compound & symmetry & system & theory & remark & result \\
\hline
NbTaCo6 & P-6m2 & - & r2SCAN & - & DOS near E_F (about ±0.2 eV) 0.784 states/eV per atom \\
delta-Al3Ni2 & - & P = 6 GPa & PBEsol & - & DOS near E_F (about ±0.2 eV) 0.254 states/eV per atom; Drude plasma energy ħω_p averaged over directions 5.494 eV; ab-plane unscreened plasma frequency 5.881 eV; Drude plasma energy ħω_p along the c axis 4.623 eV; (ρλ)_avg over directions 13.06 10⁻¹⁶ Ω m²; ρλ figure of merit for basal-plane transport 11.45 10⁻¹⁶ Ω m² \\
TiNbCu2 & Pmmm & on the lattice of TiMoCu2 & WC & - & DOS near E_F (about ±0.2 eV) 0.841 states/eV per atom; Fermi velocity averaged over the Fermi surface 4.202 10⁵ m/s \\
Ta2RuAg & I4/mmm & - & PBEsol & - & DOS near E_F (about ±0.2 eV) 0.713 states/eV per atom; Fermi velocity averaged over the Fermi surface 4.971 10⁵ m/s; elastic modulus C11 243.2 GPa; elastic modulus C12 256.5 GPa; elastic modulus C13 176.9 GPa; elastic modulus C33 355.3 GPa \\
alpha-zirconium & - & - & PBEsol & - & DOS near E_F (about ±0.2 eV) 1.014 states/eV per atom; Drude plasma energy ħω_p averaged over directions 4.149 eV; ab-plane unscreened plasma frequency 3.968 eV; Drude plasma energy ħω_p along the c axis 4.490 eV; (ρλ)_avg over directions 12.54 10⁻¹⁶ Ω m²; ρλ figure of merit for basal-plane transport 14.91 10⁻¹⁶ Ω m² \\
tetragonal NbTa3 & P4/mmm & keeping the NbMo3 lattice & LDA & - & DOS near E_F (about ±0.2 eV) 1.213 states/eV per atom; Fermi velocity averaged over the Fermi surface 5.889 10⁵ m/s \\
PtTe & P-6m2 & on the lattice of ZrTe & PBE+SOC & - & DOS near E_F (about ±0.2 eV) 0.619 states/eV per atom; Fermi velocity averaged over the Fermi surface 4.838 10⁵ m/s \\
tetragonal WMoCuAl5 & P4/mmm & - & revPBE & - & DOS near E_F (about ±0.2 eV) 0.112 states/eV per atom \\
tetragonal NbW2 & I4/mmm & - & PBEsol & - & DOS near E_F (about ±0.2 eV) 0.397 states/eV per atom; Fermi velocity averaged over the Fermi surface 8.284 10⁵ m/s; Hill-averaged shear modulus G_H 123.0 GPa; Young's modulus (Voigt–Reuss–Hill average) 321.1 GPa; elastic modulus C11 472.6 GPa; elastic modulus C12 179.6 GPa \\
LaAuGe & P63mc & +1.6% uniaxial strain along [0001], other dimensions held & r2SCAN & doubtful & DOS near E_F (about ±0.2 eV) 0.236 states/eV per atom \\
InTe & Fm-3m & - & PBEsol & - & DOS near E_F (about ±0.2 eV) 0.458 states/eV per atom; Fermi velocity averaged over the Fermi surface 10.10 10⁵ m/s; Drude plasma energy ħω_p averaged over directions 6.895 eV; (ρλ)_avg over directions 11.61 10⁻¹⁶ Ω m² \\
tetragonal HfTa3C4 & P4/mmm & - & PBE & - & DOS near E_F (about ±0.2 eV) 0.308 states/eV per atom \\
cubic niobium carbide & - & - & revPBE & - & DOS near E_F (about ±0.2 eV) 0.374 states/eV per atom; Fermi velocity averaged over the Fermi surface 7.974 10⁵ m/s \\
hexagonal RuCu & P-6m2 & - & PBEsol+SOC & - & DOS near E_F (about ±0.2 eV) 1.205 states/eV per atom; Fermi velocity averaged over the Fermi surface 3.580 10⁵ m/s \\
AlB2-type hafnium diboride & - & [0001] axis strained uniaxially by -1.6% & r2SCAN & - & DOS near E_F (about ±0.2 eV) 0.100 states/eV per atom; Drude plasma energy ħω_p averaged over directions 4.794 eV; ab-plane unscreened plasma frequency 4.901 eV; Drude plasma energy ħω_p along the c axis 4.572 eV; (ρλ)_avg over directions 22.13 10⁻¹⁶ Ω m²; ρλ figure of merit for basal-plane transport 21.03 10⁻¹⁶ Ω m² \\
tetragonal CaPd2Si2 & I4/mmm & - & PBEsol & - & DOS near E_F (about ±0.2 eV) 0.529 states/eV per atom; Hill-averaged shear modulus G_H 45.48 GPa; Young's modulus (Voigt–Reuss–Hill average) 120.8 GPa; elastic modulus C11 173.2 GPa; elastic modulus C12 65.93 GPa; elastic modulus C13 98.42 GPa \\